First-principles data

[LC-ωPBE] a Si dangling bond (backed by two Si and one O) near the interface of Al2O3 on Si(001), 0.6 Å into the Si from interface 2, the lower (001) face of Si against Al2O3, total charge 0, reaction: Si• + HF → Si-F + H (remark: one path at one site in one model; the released atom ends up bonded, not free; an end point may not be fully relaxed; not checked against measurements): EFS − E(DB⁰) − E(HF, gas) = -0.74 eV
[HISS] a Ge dangling bond (backed by three Si) near the interface of SiO2 on relaxed Si0.75Ge0.25(001), 0.5 Å into the Si0.75Ge0.25 from interface 2, total charge 0, reaction: Ge• + HF → Ge-F + H (remark: one path at one site in one model; the released atom ends up bonded, not free; the products have a lower arrangement; not checked against measurements): EFS − E(DB⁰) − E(HF, gas) = -0.01 eV